## HgIn₄Te₃ in P2/c, (121)-oriented surface
r2SCAN+rVV10 results
E_surf: 0.34 J m⁻²

## Hf₂TaB₆ in P6/mmm, (10-10)-oriented surface
r2SCAN results
E_surf: 2.84 J m⁻²

## Li2Cd2O3 in C2/m, (001) surface
r2SCAN results
E_surf: 0.63 J m⁻²

## cubic barium zirconate, (210)-oriented surface
r2SCAN results
E_surf: 1.44 J m⁻²

## CaMg₂H₆ in P4/mmm, (100)-oriented surface
r2SCAN+rVV10 results
E_surf: 0.56 J m⁻²

## CaC2-type barium peroxide, (001)-oriented surface
r2SCAN+rVV10 results
E_surf: 0.49 J m⁻²

## AgCuHgSnTe4 in I-4, (110) surface
r2SCAN results
E_surf: 0.33 J m⁻²

## Gd₃GaO in Pm-3m, (100)-oriented surface
r2SCAN results
E_surf: 1.00 J m⁻²

## ZnAu₂O₄ in I4₁/amd, (001)-oriented surface
r2SCAN+U results
E_surf: 0.48 J m⁻²

## ZnIn₃AsSe₄ in P1, (001)-oriented surface
r2SCAN+rVV10 results
E_surf: 0.60 J m⁻²

## Sb₂TeSe₂ in R-3m, (0001)-oriented surface
r2SCAN+rVV10 results
E_surf: 0.16 J m⁻²

## CuAu-ordered Ga₂SbAs in P-4m2, (112)-oriented surface
r2SCAN+rVV10 results
E_surf: 0.71 J m⁻²